Mg₂ScSn in No. 123 by LDA -> lowest zone-center optical phonon frequency (negative if imaginary) 147.0 cm⁻¹